Calculated properties

NdGaSi [#109]; r2SCAN+rVV10; average volume per atom: 20.9 Å^3/atom